Computed values

a free-standing (001) slab of polar orthorhombic (Pca21) HfO2 with 5 cation layers (polar axis c, bare, faces named by its polarization as cut) was studied in r2SCAN+rVV10 (remark: not checked against measurements), where its energy of the crystal that it was cut from relative to the bulk monoclinic (P21/c) phase equals 44.8 meV per cation. Within r2SCAN+rVV10, a free-standing (011) slab of polar orthorhombic (Pca21) Hf0.5Zr0.5O2 with 4 cation layers (polar axis c, Hf and Zr in alternate planes, 1×2 cell, with 1 × (O²⁻ added on the positive face and O²⁻ taken off on the negative face) per 75 Å² cell, faces named by its polarization as cut) (remark: not checked against measurements) is found to have an energy of the crystal that it was cut from relative to the bulk monoclinic (P21/c) phase of 38.7 meV per cation. a free-standing (111) slab of polar orthorhombic (Pca21) ZrO2 with 8 cation layers (polar axis c, bare) was studied in r2SCAN on r2SCAN+rVV10 geometries (remark: not checked against measurements), where its energy of the crystal that it was cut from relative to the bulk monoclinic (P21/c) phase equals 50.0 meV per cation and its vacuum level at the polarization's positive face minus that at its negative face equals -2.55 eV.